Computed values

Crystal; Space group; System; Functional; Remark; Result
Nb-Ru-Cu compound Nb3Ru4Cu; I4/mmm, no. 139; (100) surface, slab thickness = 8.8 Å; r²SCAN; -; DOS near EF (about ±0.2 eV) 0.641 states/eV per atom
SrMgLaIn; F-43m; (110) surface, 5.6 Å film; r2SCAN+rVV10; -; DOS near EF (about ±0.2 eV) 0.926 states/eV per atom
Sc-Ni-Ag compound Sc2NiAg; P4/mmm, no. 123; (110) surface, slab thickness = 9.0 Å; PBEsol; -; DOS near EF (about ±0.2 eV) 0.899 states/eV per atom
lanthanum bismuth telluride (La3Bi2Te); P-3m1, no. 164; -; r2SCAN+rVV10; -; DOS near EF (about ±0.2 eV) 0.388 states/eV per atom
Ti-Nb-Ru compound TiNb2Ru3; P-3m1, no. 164; (10-10) surface, slab thickness = 11.4 Å; r2SCAN+SOC; -; DOS near EF (about ±0.2 eV) 0.739 states/eV per atom
lanthanum rhodium nickel phosphide (LaRhNiP2); P4/nmm, no. 129; (100) surface, slab thickness = 8.1 Å; PBEsol; -; DOS near EF (about ±0.2 eV) 0.506 states/eV per atom
lanthanum platinum palladium silicide (LaPt2PdSi2); P-3m1, no. 164; (10-10) surface, slab thickness = 10.9 Å; SG4; -; DOS near EF (about ±0.2 eV) 0.468 states/eV per atom
NbCo4Al5; P4/mmm; (110) surface, 6.0 Å film; MS1; -; DOS near EF (about ±0.2 eV) 0.804 states/eV per atom
Ir2O2F3; -; (001) film, about 11 Å thick (on the ordered crystal's own axes), with Br for the outermost F; PBEsol; doubtful: the cells may be in different spin or electronic states, so their differences needn't come from the stated change; DOS near EF (about ±0.2 eV) 0.474 states/eV per atom
Zr5FePt2; Pbam; (100) surface, 10.7 Å film; HSE06; -; DOS near EF (about ±0.2 eV) 0.549 states/eV per atom
WTaAs3; C2/m; (100) surface, 16.6 Å film; r²SCAN; -; DOS near EF (about ±0.2 eV) 0.464 states/eV per atom
In-Au-Sn-Bi compound InAu2SnBi; C2/m, no. 12; -; HSE06; -; DOS near EF (about ±0.2 eV) 0.364 states/eV per atom
La-Y-Pt compound LaYPt2; Amm2, no. 38; -; HSE06; -; "DOS near EF (about ±0.2 eV) 0.543 states/eV per atom; ⟨vF⟩ 5.700 10⁵ m/s"
BaAgZn2; R3m; -; LDA; -; "DOS near EF (about ±0.2 eV) 0.593 states/eV per atom; ⟨vF⟩ 5.460 10⁵ m/s"
AuInSb; F-43m; (110) surface, 4.7 Å film; HSE06; -; DOS near EF (about ±0.2 eV) 0.365 states/eV per atom
Nb-Co-Al compound NbCo3Al2; P4/mmm, no. 123; (110) surface, slab thickness = 7.8 Å; LDA; -; DOS near EF (about ±0.2 eV) 0.976 states/eV per atom